DFT results

At the r²SCAN+rVV10 level, a MoMnIr₆(0001) slab [P6̄m2] shows a surface energy σ of 3.05 J m⁻². At the r2SCAN meta-GGA level, the (1-10) surface of CsK4BaMg8Ga8(NO)F48·2H2O [P1] shows a surface energy σ of 0.58 J m⁻². According to r²SCAN+rVV10, the (102) surface of NaHgAs [Pnma] has a surface energy σ of 0.51 J m⁻². At the r2SCAN meta-GGA level, a Cr₅Si₃(101) slab [I4/mcm] shows a surface energy σ of 1.87 J m⁻². At the r2SCAN meta-GGA level, a Cs₃Au₃Bi₂(010) slab [Cmcm] shows a surface energy σ of 0.17 J m⁻². At the r2SCAN meta-GGA level, a SrSn₂(0001) slab [P3̄m1] shows a surface energy σ of 0.69 J m⁻². At the r2SCAN meta-GGA level, a ZrNb₂Fe₅(101̄1) slab [R3m] shows a surface energy σ of 2.50 J m⁻². According to r2SCAN meta-GGA, the (131) surface of Mn2Ir [Cmcm] has a surface energy σ of 2.02 J m⁻². According to r2SCAN meta-GGA, a GeNbO₃F(100) slab [P2₁/c] has a surface energy σ of 0.06 J m⁻². According to r2SCAN meta-GGA, the (130) facet of chromium monoboride (CrB) [Cmcm] has a surface energy σ of 3.23 J m⁻². According to r²SCAN+rVV10, a Zn₄P₂S(101) slab [P4₂/nmc] has a surface energy σ of 0.79 J m⁻². According to r2SCAN meta-GGA, a Sc₆Ru₈Ir₈Si₇(111) slab [Fm3̄m] has a surface energy σ of 1.95 J m⁻². According to r2SCAN meta-GGA, a Hf₃SiC₂(101̄1) slab [P6₃/mmc] has a surface energy σ of 2.30 J m⁻². According to r2SCAN meta-GGA, a K₅TbCu₈F₃₂(111) slab [P422] has a surface energy σ of 0.27 J m⁻². According to r²SCAN+rVV10, a Bi₂Po₂Te(201) slab [Pnma] has a surface energy σ of 0.29 J m⁻². At the r²SCAN+rVV10 level, the (10-12) surface of Sc4Zr5S9 [P-6m2] shows a surface energy σ of 1.61 J m⁻². According to r2SCAN meta-GGA, a Mn₃PdGa₈(210) slab [P4/mmm] has a surface energy σ of 1.14 J m⁻². According to r2SCAN meta-GGA, a K₂MgSiO₄(101) slab [C222₁] has a surface energy σ of 0.89 J m⁻². According to r2SCAN meta-GGA, a TcOsB₄(202̄1) slab [P6̄m2] has a surface energy σ of 3.10 J m⁻². At the r2SCAN meta-GGA level, a Cr₅Mn₄FeH₁₀(310) slab [P4/m] shows a surface energy σ of 1.46 J m⁻². According to r2SCAN meta-GGA, a Co₂NiGa₄(211) slab [I4/mmm] has a surface energy σ of 1.45 J m⁻². According to r2SCAN meta-GGA, the (101) surface of ZrWO2N2 [P21] has a surface energy σ of 1.20 J m⁻². At the r2SCAN meta-GGA level, the (111) surface of LiCo2Si [Fm-3m] (no spin) shows a surface energy σ of 2.28 J m⁻². According to r2SCAN meta-GGA, the (01-1) surface of La2MgGeO6 [P-1] has a surface energy σ of 1.27 J m⁻². At the r2SCAN meta-GGA level, the (110) surface of D03 Ta3W [Fm-3m] shows a surface energy σ of 2.79 J m⁻². According to r2SCAN meta-GGA, a CaGaBr₃(112̄3) slab [R3̄c] (remark: perhaps lowered by a distortion) has a surface energy σ of 0.16 J m⁻². According to r2SCAN meta-GGA, the (111) surface of AgCu2AsS4 [I-42m] (remark: may be polar) has a surface energy σ of 0.39 J m⁻². According to r²SCAN+rVV10, the (112̄0) facet of copper antimony diselenide (CuSbSe₂) [P3m1] has a surface energy σ of 0.37 J m⁻². According to r2SCAN meta-GGA, the (110) facet of zirconium titanate (ZrTiO₄) [Pca2₁] has a surface energy σ of 1.29 J m⁻². At the r2SCAN meta-GGA level, the (001) surface of inverse spinel Mg2TiO4 [Imma] shows a surface energy σ of 1.11 J m⁻². According to r2SCAN meta-GGA, a Cs₂RbK₆P₃(011̄3) slab [P3̄m1] has a surface energy σ of 0.23 J m⁻². According to r2SCAN meta-GGA, a BeB₁₂N₂(101̄7) slab [R3̄m] (remark: may be polar) has a surface energy σ of 3.46 J m⁻².